First-principles data

Crystal	System	Method	Ga-N distance at the transition state (a bond that the reaction forms) [Å]	C-In distance at the transition state (a bond that the reaction forms) [Å]	Ga-C distance at the transition state (a bond that the reaction breaks) [Å]	Lower bound on the transition state's imaginary frequency [cm-1]
bare InN(10-10) surface	reaction Ga(CH3)3(g) → Ga(CH3)2* + CH3* (dissociative adsorption; Ga(CH3)2 goes to the N atom and CH3 to the In atom) at two top atoms that face each other across a trough (bare In and bare N), 1.61 nm² cell	r2SCAN+rVV10	2.03	2.78	2.09	36